Simulation summary

one-shot HSE06 on r²SCAN+rVV10 orbitals and geometries gives a freestanding Hf0.5Zr0.5O2 membrane with (101) faces and 6 cation layers, derived from the tetragonal P42/nmc polymorph (indexed on a 3.6 × 3.6 × 5.2 Å cell, Hf and Zr in alternate planes, 1×2 cell, bare, doped with 2 La for Hf and 1 O vacancy per 90 Å² cell, dopants in the outermost cation layer at the face with the lower vacuum level before doping) (remark: not checked against measurements) an energy to incorporate lanthanum from hexagonal La2O3 while expelling monoclinic HfO2 of -1.579 eV per La.
r²SCAN+rVV10 gives a free-standing (110) film of 6 cation layers cut from rutile (P42/mnm) TiO2 (2×1 cell, bare, doped with 1 La for Ti and 1 F for O per 38 Å² cell, dopants in the middle layers) (remark: not checked against measurements) a solution energy (taking up hexagonal La2O3 and HF and giving off rutile TiO2 and H2O) of 1.308 eV per La and a magnitude of the dopant-induced change in the vacuum potential step across the slab of 1.56 eV.